Calculated properties

## Ga$_{2}$O$_{4}$Zn spinel
r²SCAN results
ΔE$_{f}$: -2.04 eV per atom

## NbVSn2S6Se2 [Cm]
GGA-PBEsol results
ΔE$_{f}$: -0.61 eV per atom

## tetragonal AgAuSc [P4/mmm, tetragonal]
SCAN+rVV10 results
remark: doubtful: it includes the strain energy of another functional's geometry
ΔE$_{f}$: -0.73 eV per atom

## PtGaSi [P4/nmm]
r²SCAN+rVV10 results
ΔE$_{f}$: -0.56 eV per atom

## scheelite-type BaO$_{4}$W
r²SCAN results
ΔE$_{f}$: -2.88 eV per atom
lab value: formation enthalpy = -402 kcal/mol (298 K)

## A15 Nb$_{3}$Pt
GGA-PBEsol results
ΔE$_{f}$: -0.42 eV per atom

## monoclinic B$_{4}$CoFe$_{3}$ [Cm, monoclinic]
PET-OMat-S (machine-learned potential) results
ΔE$_{f}$: -0.36 eV per atom

## orthorhombic Al$_{5}$Cu$_{2}$Ni$_{3}$ [Cmmm, orthorhombic]
GGA-PBEsol results
ΔE$_{f}$: -0.50 eV per atom

## trigonal AgCl$_{6}$FrSn [P312, trigonal]
r²SCAN results
ΔE$_{f}$: -1.32 eV per atom

## hexagonal Pd$_{2}$Sc$_{3}$Zn$_{3}$ [P-62m, hexagonal]
MACE-MPA-0 (machine-learned potential) results
ΔE$_{f}$: -0.59 eV per atom

## InAl2AsSb2 [Imm2]
r²SCAN+SOC results
remark: doubtful: it includes the strain energy of another functional's geometry
ΔE$_{f}$: -0.34 eV per atom

## Zn5CdS2SeTe3 [Cm]
PET-OMat-S (machine-learned potential) results
ΔE$_{f}$: -0.58 eV per atom